Simulation summary

Nickel in an interstitial position in corundum (alumina) (charge +3, spin 1/2, about Ci symmetry, nucleus: O with 1 Ni at 1.85 Å and 4 Al at 1.92 to 2.20 Å, 1.85 Å from the atom with the most spin, mean of 2 alike) was studied in HSE06 hybrid DFT, where its PAW-sphere p spin population of the atom equals -0.007 electrons.